{"formula": "silicon carbide", "sg": "F-43m", "case": "diffusion of interstitial Ga, 3C, +3 charge state", "xc": "r2SCAN", "migration barrier (in all three dimensions) [eV]": 2.74}